DFT results

According to PBEsol on HSE06 geometries, the scandium-vacancy pair (ScHf–VO) in monoclinic HfO$_2$ (charge 0, spin 1/2, on the O site with 3 Hf at a mean 2.08 Å, about C1 symmetry, nucleus: Sc with 6 O at 2.05 to 2.23 Å, part of the defect, 4.1 Å from the atom with the most spin) (remark: not checked against measurements) has a quadrupole coupling eQVzz/h of ⁴⁵Sc of -28.0 MHz.
According to DD-PBE0 on HSE06 geometries, the scandium-tantalum pair (ScHf–TaHf) in ZrHfO$_4$ [Pc, monoclinic] (polar orthorhombic phase, Hf and Zr in alternate (001) planes, charge -1, spin 1/2, about C1 symmetry, nucleus: Sc with 7 O at 2.07 to 2.39 Å, part of the defect, 3.52 Å from the atom with the most spin) (remark: not checked against measurements) has a quadrupole coupling eQVzz/h of ⁴⁵Sc of -12.7 MHz.